Computed values

[DFT (PBEsol)] M'-lutetium tantalate: arithmetic mean of the Voigt and Reuss shear moduli = 70.92 GPa, VRH Young's modulus = 183.4 GPa, isotropic Poisson ratio (VRH) = 0.293, v_L (polycrystal) = 4.960 km s⁻¹, transverse acoustic velocity v_T in polycrystalline form = 2.683 km s⁻¹, θ_D^el = 391.6 K
[HSE06 hybrid DFT] monoclinic In5AlN3As3 (space group Cm, monoclinic), Se replacing As (site 2 of 3), 1 out of 9: average DOS within approximately ±0.4 eV of the Fermi level = 0.075 states/eV per atom
[vdW-DF2] rhombohedral TlIn4I5 (space group R-3m, rhombohedral), neutral missing I atom (site 3 of 3), 30-atom cell, chemical potentials of the pure elements (remark: doubtful: it includes the strain energy of another functional's geometry): formation energy = 2.67 eV
[r2SCAN meta-GGA] hexagonal Cu3Al (0001) (space group P6_3/mmc, hexagonal), slab thickness = 8.4 Å (remark: doubtful): average DOS within approximately ±0.2 eV of the Fermi level = 0.363 states/eV per atom
[r2SCAN meta-GGA] trigonal In2AlAs3 (10-10) (space group P-3m1, trigonal), slab thickness = 10.2 Å: average DOS within approximately ±0.2 eV of the Fermi level = 0.337 states/eV per atom
[DFT-LDA] trigonal Al2WO6 (space group P-31m, trigonal), neutral missing Al atom, 27-atom cell, chemical potentials of the pure elements (remark: doubtful: it includes the strain energy of another functional's geometry): formation energy = 12.50 eV
[HSE06 hybrid DFT] tetragonal Mn6SiGeC2 (space group I-42m, tetragonal) (remark: doubtful): ΔH_f = 0.07 eV per atom
[HISS] Na2ScO6I (space group R-3), (11-20) surface, 11.0 Å film: VBM depth below vacuum = 7.78 eV
[PBEsol+DMFT] tetragonal Cr4Al5 (space group I4/mmm, tetragonal): largest local d moment surviving at long times in the paramagnet = 1.042 μB, largest equal-time local magnetic moment of any d shell = 2.270 μB, quasiparticle mass enhancement factor m*/m_b = 2.038
[DD-RSH-CAM+SOC] scheelite-type barium tungstate, Se replacing O, 3.12% Se doping: calculated widest band gap in the vicinity of the Fermi level = 5.731 eV, calculated energy gap between occupied and unoccupied states = 5.731 eV
[WC] Ba2SrCa (space group P4mm): ΔH_f = 0.00 eV per atom
[r²SCAN+D3(BJ)-ATM] ZnInF5 (space group C2/c), neutral F vacancy (site 3 of 3), 28-atom cell: net spin magnetic moment per cell = 1 μB, highest spin magnetic moment among all atomic sites = 0.172 μB
[WC] monoclinic Ti5Nb3C4 (space group Cm, monoclinic), neutral missing Ti atom (site 3 of 4), 24-atom cell, chemical potentials of the pure elements (remark: doubtful: it includes the strain energy of another functional's geometry): formation energy = 4.58 eV
[r2SCAN meta-GGA] orthorhombic Mo2N (dimolybdenum nitride) (space group Pmmn, orthorhombic), neutral missing N atom, 24-atom simulation cell: average DOS within approximately ±0.4 eV of the Fermi level = 0.507 states/eV per atom
[DFT-LDA] orthorhombic MgCdSSe (100) (space group Pmn2_1, orthorhombic), slab thickness = 4.2 Å (remark: doubtful: it includes the strain energy of another functional's geometry): surface energy σ = 0.46 J/m²
[r²SCAN+D3(BJ)] trigonal Pt2PdSe6 (space group P-31m, trigonal), two-dimensional structure, 2 layers thick: VBM depth below vacuum = 5.20 eV
[LAK] Ag4Ga4Se3S5 (space group P1) (remark: doubtful: it includes the strain energy of another functional's geometry): ΔH_f = -0.68 eV per atom
[PBEsol+DMFT] Nb2WB6 (space group R-3m): largest local d moment surviving at long times in the paramagnet = 0.094 μB, largest equal-time local magnetic moment of any d shell = 1.678 μB, quasiparticle mass enhancement factor m*/m_b = 1.038
[r2SCAN meta-GGA] tetragonal Ti2TaNbC4 (space group P4mm, tetragonal): ΔH_f = -0.92 eV per atom
[DFT (PBEsol)] tetragonal Hf9Ti3Ga4N2 (space group I4mm, tetragonal): average DOS within approximately ±0.4 eV of the Fermi level = 0.958 states/eV per atom, ΔH_mix relative to Ti6Ga2N (P4/mmm) and Hf6Ga2N (P4/mmm) = 6.511 meV per atom
[DFT-LDA] Y3Co2Ni (space group P4/mmm) (remark: doubtful: it includes the strain energy of another functional's geometry): ΔH_f = -0.11 eV per atom
[HSE06 hybrid DFT] tetragonal Ca4GaP (space group P4/mmm, tetragonal), neutral Ga antisite on the P site, 24-atom simulation cell: average DOS within approximately ±0.4 eV of the Fermi level = 0.487 states/eV per atom
[TASK] cubic EuPt4In (space group F-43m, cubic), La replacing Eu, 1 out of 4: average DOS within approximately ±0.4 eV of the Fermi level = 1.103 states/eV per atom, spin polarization around the Fermi energy = 71.49 %, net spin magnetic moment per cell = 20.13 μB, highest spin magnetic moment among all atomic sites = 6.444 μB
[DFT (PBEsol)] tetragonal PtAgCu2 (100) (space group I4/mmm, tetragonal), slab thickness = 8.0 Å: surface energy σ = 1.68 J/m²
[r2SCAN meta-GGA] monoclinic Ti3W5 (space group C2/m, monoclinic), neutral missing W atom (next to 2 Ti and 12 W), 24-atom simulation cell: average outward relaxation of the first-neighbor shell around the defect = -0.018 Å, largest atomic shift in the host crystal = 0.062 Å
[PET-OMAD-S (machine-learned potential)] orthorhombic TiIr2 (010) (space group Cmmm, orthorhombic), slab thickness = 17.7 Å: surface energy σ = 2.91 J/m²
[TM] tetragonal Cs5AgBr4 (110) (space group I4/mmm, tetragonal), slab thickness = 14.5 Å: conduction band minimum below the vacuum level = 1.75 eV
[r2SCAN meta-GGA] rhombohedral CuInSn (space group R-3m, rhombohedral), neutral missing Cu atom, 24-atom cell, chemical potentials of the pure elements: formation energy = 0.31 eV
[r²SCAN+D4] In2AlN3 (space group P-3m1), (11-20) surface, 7.9 Å film: surface energy σ = 2.12 J/m²
[DFT (PBEsol)] tetragonal Mo8Ru (space group I4/mmm, tetragonal), neutral missing Mo atom (next to 8 Mo), 27-atom simulation cell: average DOS within approximately ±0.4 eV of the Fermi level = 0.826 states/eV per atom
[r2SCAN meta-GGA] orthorhombic Ti2IrRh (001) (space group Cmcm, orthorhombic), slab thickness = 4.3 Å: surface energy σ = 2.17 J/m²
[r2SCAN meta-GGA] C15 TiCo2 (space group Fd-3m, cubic), Na replacing Ti, 1 out of 8: substitution energy E_sub = 3.00 eV